## pair of Al2Te3 monolayers isostructural with α-In2Se3 and stacked fourfold side to fourfold side as AcBbA (lower) and BcCaB (upper), sites lettered from the bottom, anions in capitals
r²SCAN+rVV10 results
remark: not checked against measurements
calculated bandgap: 1.05 eV